Simulation summary

With DFT-r2SCAN, we obtain for tetragonal Fe$_{4}$Al$_{3}$Ge (space group #123) a density ρ of 6.35 g cm⁻³, an energy above the convex hull of competing phases of 127 meV/atom, an E$_{coh}$ per atom of 4.24 eV/atom and a DOS(E$_{F}$) of 0.63 per eV per atom.
With DFT-r2SCAN, we obtain for hexagonal MoSn$_{2}$ (space group #180) a density ρ of 8.86 g cm⁻³, an energy above the convex hull of competing phases of 61 meV/atom, an E$_{coh}$ per atom of 3.99 eV/atom and a DOS(E$_{F}$) of 0.40 per eV per atom.
Calculations on alpha-Ba$_{2}$ZrF$_{8}$ with DFT-r2SCAN yield a density ρ of 5.31 g cm⁻³, an energy above the convex hull of competing phases of -22 meV/atom and an E$_{coh}$ per atom of 5.74 eV/atom.
With DFT-r2SCAN, we obtain for orthorhombic La$_{2}$Ni$_{2}$Ge (space group #71) a density ρ of 7.70 g cm⁻³, an energy above the convex hull of competing phases of 55 meV/atom, an E$_{coh}$ per atom of 4.74 eV/atom and a DOS(E$_{F}$) of 0.35 per eV per atom.